Simulation summary

Q: What does RPBE//r2SCAN+rVV10 give for the reaction O-H* + O-ZrCl3* → (O)2ZrCl2* + HCl (later ligand exchange; following O-H* + ZrCl4 → O-ZrCl3* + HCl; the grafted Zr is bonded to one O and two OH of the surface) on hydroxylated α-Al2O3(0001) surface (15.3 bridging OH nm⁻²) (1.37 nm² supercell) (remark: not checked against measurements)?
A: The reaction energy (to the separated products, at the best site found) is 1.12 eV.